Ba3InHf2O9 (space group #164); DFT-r2SCAN; stiffness coefficient c11 246 GPa; stiffness coefficient c12 88.8 GPa; stiffness coefficient c13 98.1 GPa; stiffness coefficient c33 241 GPa; stiffness coefficient c44 84.7 GPa; stiffness coefficient c14 -10.5 GPa
Mg6PdGa2 (space group #189); DFT-r2SCAN; avg. Bader charge (Mg) 1.45 e; avg. Bader charge (Pd) -3.64 e; avg. Bader charge (Ga) -2.55 e
NaTaS2 (space group #194); DFT-r2SCAN; cohesive energy per atom with spin-orbit coupling (SOC) 4.98 eV/atom
Y3ScSn2C (space group #71); DFT-r2SCAN; modulus of rigidity 50.4 GPa; Young's modulus E 124 GPa; lateral contraction ratio ν 0.23; ρ 5.41 g cm⁻³; bulk modulus B 76.0 GPa; universal anisotropy factor A_U 0.55
CePaN2 (space group #166); DFT-r2SCAN; interband ε_2 at 3 eV 5.1; interband ε_2 at 5 eV 6.6
Sr2Mg3Ag2 (space group #12); DFT-r2SCAN; hyperbolic bandwidth 0.00 eV; mean interband ε″ (800–2500 nm) 38
Sc4HfN5 (space group #71); DFT-r2SCAN (remark: metallic, and in good metals electrons carry most of the heat); Pugh's ductility index (B/G) 1.27; P-wave velocity V_P 8.62 km/s; sound velocity v_T (shear mode) 5.35 km/s; mean acoustic wave velocity 5.90 km/s; characteristic Debye temperature Θ 780 K; lower limit of lattice thermal conductivity 2.1 W/m-K
ZnAl4As4Se (space group R3m); DFT-r2SCAN; electron mass m* in the basal (ab) plane 0.32 m₀; electron m* (∥ c) 0.49 m₀